{"formula": "tetragonal LaNiPdP2", "sg": "P4/nmm, no. 129", "case": "(100)-oriented surface, NM calculation", "xc": "r²SCAN", "surface formation energy [J/m2]": 1.1}
{"formula": "hexagonal Pb2Sc5Hf2N6", "sg": "P6_3/mmc, no. 194", "case": "(0001)-oriented surface", "xc": "r²SCAN", "surface formation energy [J/m2]": 0.1}
{"formula": "monoclinic LaTaO4", "case": "(10-2)-oriented surface", "xc": "r²SCAN", "surface formation energy [J/m2]": 1.0}
{"formula": "YBi22MoAs8Te24", "sg": "Cm", "case": "(20-1) surface", "xc": "r2SCAN+rVV10", "remark": "may be polar", "surface formation energy [J/m2]": 0.4}